First-principles data

H atom transfer from adsorbed SiH2OCH3 to the Si-terminated TaSi2(10-12) surface, leaving SiHOCH3* by optB88-vdW//rev-vdW-DF2 (remark: the same calculation in rev-vdW-DF2 missed its lab check; the surface itself rearranges) → intrinsic activation energy of the surface step, from the adsorbed reactant 0.37 eV
inward diffusion of O at the Si-terminated tetragonal MoSi2(112) surface, 1.2 O atoms/nm², from its most stable site up to 2.15 Å deep to that 2.15 to 4.3 Å deep by r²SCAN+rVV10 + harmonic transition-state theory on rescaled rev-vdW-DF2 geometries and vibrations (remark: not checked against measurements) → rate constant at 200 °C expressed as log₁₀(k/s⁻¹) 0.0, rate constant at 300 °C expressed as log₁₀(k/s⁻¹) 2.2, rate constant at 400 °C expressed as log₁₀(k/s⁻¹) 3.8
bare Ru(0001) versus methylated amorphous SiO2 (a model of SiOCH), with 2.8 Si-CH3 and 1.4 OH per nm², initial uptake of tricarbonyl(2,3-dimethylbutadiene)ruthenium after the inhibitor bis(dimethylamino)dimethylsilane (100 Pa; a layer with a one-molecule gap in each cell wherever it stays, which leaves SiOCH with none), partial pressure of the precursor: 10 Pa by transition-state theory on r²SCAN+rVV10 (no better than guessing on published processes) (remark: this method missed its lab check on sticking probabilities; first steps on ideal surfaces, not a film's selectivity; one patch of a glass that a learned potential made; the limits are for a further step that takes 1 s or no time; the slab may have a lower form; this approach missed its lab check on selectivity; uptake on Ru(0001) may be too high; uptake on SiOCH may be too low) → lower bound on log10 of the ratio of uptake rates, Ru(0001) to SiOCH, at 250 °C 12.0, lower bound on log10 of the ratio of uptake rates, Ru(0001) to SiOCH, at 350 °C 11.1, upper limit of log10 of the uptake rate on Ru(0001) over that on SiOCH at 250 °C 13.6, upper limit of log10 of the uptake rate on Ru(0001) over that on SiOCH at 350 °C 13.7
gas-phase reaction Zn(iPr-amd)2 → Zn(iPr-amd) + iPr-amd, iPr-amd: N,N'-diisopropylacetamidinato by a collision-limit estimate on ωB97M(2)//PBE0-D3(BJ) (remark: not checked against measurements) → maximum possible log10 k∞ at 200 °C, k∞ in s⁻¹ -21.2, maximum possible log10 k∞ at 300 °C, k∞ in s⁻¹ -13.7, maximum possible log10 k∞ at 400 °C, k∞ in s⁻¹ -8.4
Si–N scission of a water-solvated silicon nitride cluster (Si(NH2)(OH)2-NHSiH3) by HF in combination with the H3O⁺ cation, explicit solvation by 3 extra waters, 1 molar etchant in preassociated form, associative channel by r²SCAN-D4/SMD//B3LYP-D4 (remark: this method missed its lab check; probably overstates the barrier, as another protonated group would leave first; rough, as its top isn't a saddle; ωB97M-V's Si-N barriers are far below those from measured etch rates) → Gibbs free energy barrier at 25 °C (largest rise from the reactants or any preceding minimum) 18.5 kJ/mol, log10(k_Eyring/s⁻¹) per bond at 25 °C with 1 mol/L pre-associated etchant 9.6
wurtzite-structure Al0.67Sc0.33N with 8.33% of its cation sites occupied by La, (0001)-oriented film at +1% biaxial strain, single Al28Sc16La4N48 special quasirandom structure, monodomain by r²SCAN+rVV10 (remark: not checked against measurements) → e33 2.63 C m⁻², e31 -0.62 C m⁻², e15 -0.36 C m⁻², e31,f -2.23 C m⁻²
a-InGaZnO (In:Ga:Zn = 3:2:1), In atom (bonded to 4 O; to 5 O without the defect; 3.11 Å from the defect) at an O vacancy holding one H (charge +1; as H on metal; the missing O was bonded to 2 In, 1 Ga and 1 Zn; nearest metals Ga at 1.9 Å, Zn at 2.5 Å, In at 2.7 Å, In at 3.1 Å and In at 3.6 Å) by r²SCAN (remark: such values missed their lab check, which had only other elements; a learned potential made the glass; the sign means little, as η is near 1) → C_Q (e²qQ/h) of ¹¹⁵In 200 MHz, asymmetry parameter η of the electric field gradient tensor 0.93
gas-phase dissociative ionization e⁻ + Ti(CF3)(OMe)3 → Ti(CF3)(OMe)2⁺ (rearranged) + OCH3 + 2 e⁻ by PBE0-D3(BJ)//ωB97X-D3(BJ) (remark: not checked against measurements) → thermodynamic threshold energy at 0 K 10.11 eV
gas-phase abstraction Ru(cymene)(chd) + H → Ru(cyclo[C(CH(CH2)(CH3))CHCHC(CH3)CHCH])(chd) + H2, chd: 1,3-cyclohexadiene, cymene: p-cymene by ωB97M-V//ωB97X-D3(BJ) (remark: this method missed its lab check on transition metals' reaction enthalpies) → enthalpy of reaction at 298 K -7.8 kJ/mol, reaction Gibbs energy Δ_rG at 100 °C and 1 bar -17.4 kJ/mol, reaction Gibbs energy Δ_rG at 200 °C and 1 bar -20.3 kJ/mol, reaction Gibbs energy Δ_rG at 300 °C and 1 bar -23.4 kJ/mol, reaction Gibbs energy Δ_rG at 400 °C and 1 bar -26.5 kJ/mol
Ru (space group P63/mmc), extrinsic stacking fault on (0001) by PBEsol on r²SCAN geometries (remark: not checked against measurements) → planar fault energy 1006 mJ/m²
Ni-Al compound NiAl (space group Pm-3m, No. 221), unsupported Ø 0.65 nm nanowire with [111] axial orientation, made, longitudinal transport at 300 K, one 14-atom Al7Ni7 unit per period by r²SCAN (remark: not checked against measurements) → ballistic conductance G_b with E_F shifted by -0.2 eV 4.88 G₀, ballistic conductance G_b with E_F shifted by -0.1 eV 4.98 G₀, ballistic conductance G_b with E_F shifted by +0.1 eV 5.77 G₀, ballistic conductance G_b with E_F shifted by +0.2 eV 6.87 G₀
unsupported 5-cation-layer Hf0.5Zr0.5O2 (111) slab cleaved from the monoclinic P21/c phase, alternating Hf/Zr layers, coverage of 1 H2O per 49 Å² surface cell on each side by r²SCAN+rVV10 (remark: not checked against measurements; sensitive to the arrangement of H) → average cation–OH bond length for OH coordinated to 1 cation on the lower-vacuum-level face 2.04 angstrom, average Bader charge of OH bonded to 1 cation on the surface with the lower vacuum level -0.66 e, average bond length d of OH with 2 cation neighbors on the lower-vacuum-level side 2.12 angstrom, atoms-in-molecules (AIM) charge averaged over OH species bonded to 2 cations on the face with the lower-lying vacuum level -0.67 e